DFT results

* ordered GaSe0.5S0.5 in R3m: PBE+D3(BJ) me* 0.15 m0
* In2GaAl3N6 in P31m: DFT (LDA) me* 0.20 m0
* LaYGa2O6 in I-42m: DFT-PBEsol me* 0.77 m0
* CdZn5Te2SSe3 in Cm: DFT-PBE me* 0.11 m0
* PtSe2O5 in C2/c: DFT (LDA) me* 1.58 m0
* spinel cadmium indium oxide: DFT (LDA) me* 0.16 m0
* indium(II) sulfide in P6_3/mmc: DFT-PBEsol me* 0.13 m0; vs lab value: InS (orthorhombic, Pnnm): electron mass = 0.4 m_e
* 3R-molybdenum(IV) selenide, two-dimensional structure, 4 layers: PBE+D3(BJ) me* 0.65 m0
* Li2NbBiO6 in R-3: DFT (LDA) me* 0.81 m0
* ordered Cs0.5K0.5Ba2AsBr2 in Imm2: DFT-PBE me* 0.29 m0
* LiIO3 in P63: WC me* 0.89 m0
* In2AlP2As in P3m1: DFT-PBEsol me* 0.07 m0
* K2H4PN in Pm: DFT-PBEsol me* 0.42 m0
* copper monoiodide-V, two-dimensional structure, 3 layers: PBE+D3(BJ) me* 0.24 m0
* ordered W0.5Mo0.5SSe in Pm, two-dimensional structure, 2 layers: PBE+D3(BJ) (remark: doubtful) me* 0.62 m0
* CsScMoWO8 in P3m1: RPBE me* 1.34 m0